DFT results

formula  space group  system  functional  remark  surface energy σ [J/m^2]
UMoC₂ (001)  Pnma  16.5 Å film  LDA (VWN)  doubtful: it includes the strain energy of another functional's geometry  3.41
Sc₂Rh₃Ga (101̄0)  P3̄m1  7.6 Å film  vdW-DF2  doubtful: it includes the strain energy of another functional's geometry  1.50
La3GaO  C2/m  (110) surface, 12.4 Å film  SOGGA  doubtful: it includes the strain energy of another functional's geometry  0.94
Nb₂CuCS₂ (112̄0)  P3m1  6.6 Å film  SevenNet-0 (machine-learned potential)  -  0.96
Ca2MgWO6  P21/c  (010) surface, 8.3 Å film  HSE06  -  1.40
RhNi3  P63/mmc  (0001) surface, 8.2 Å film  SevenNet-0 (machine-learned potential)  -  1.81
NiNbO4  C2/m  (100) surface, 11.4 Å film  r²SCAN+rVV10  -  1.52
ScFeGe (001)  I4/mmm  12.5 Å film  r2SCAN  doubtful: it includes the strain energy of another functional's geometry  0.79
CoPtCu₄ (101̄0)  P3̄m1  6.7 Å film  PBEsol  -  1.97
RuIr (001)  Pmma  9.4 Å film  HISS  doubtful: it includes the strain energy of another functional's geometry  3.35
Li₂MgTiO₄ (100)  I4̄m2  6.0 Å film  r2SCAN  -  0.96
NiTi (010)  Pnma  8.1 Å film  PET-OMat-S (machine-learned potential)  -  2.10
Rb₂PdO₂ (010)  Cmc2₁  5.6 Å film  r2SCAN  -  0.40
BaZnTiSe₄ (100)  P4/nbm  12.2 Å film  r2SCAN  -  0.23
Sc2HfB6  P6/mmm  (10-10) surface, 18.8 Å film  HSE12  doubtful: it includes the strain energy of another functional's geometry  3.38
Sc6Si2C  Fm-3m  (111) surface, 10.0 Å film  r2SCAN  -  1.25
UMn₄P₂ (001)  P4₂/mnm  5.4 Å film  PBEsol  doubtful  2.85
Nb₂MnPd (110)  P4/mmm  4.1 Å film  PBEsol  -  2.31
TiTaMo₂ (110)  P4mm  4.4 Å film  PBEsol  -  2.73
IrRh₃ (110)  Pmmm  4.4 Å film  HSEsol+SOC  doubtful: it includes the strain energy of another functional's geometry  2.61
Mo₂Co₃Si₄ (100)  Imm2  7.7 Å film  MACE-MPA-0 (machine-learned potential)  -  1.98
Mo₂Ru₄CuAl (112̄0)  R3̄m  8.5 Å film  r²SCAN+D3(BJ)+SOC  doubtful: it includes the strain energy of another functional's geometry  3.19
Ba2In2O5  C2/m  (001) surface, 11.9 Å film  MACE-MPA-0+D3(BJ) (machine-learned potential)  -  1.16
Cu₈Sn (001)  I4/mmm  3.7 Å film  WC  doubtful: it includes the strain energy of another functional's geometry  1.81